DFT results

DFT-r2SCAN gives Fe2NbTa3 (space group P4/mmm) a C_abs/V of a small sphere in water (400–700 nm) of 13 μm²/μm³ and a C_abs/V of a small sphere in water (700–1350 nm) of 3.7 μm²/μm³.

DFT-r2SCAN predicts that OsNa2KO5 (space group Immm) has a Fermi-level DOS including spin-orbit effects of 0.19 per eV per atom and a cohesive energy including spin-orbit coupling of 4.31 eV/atom.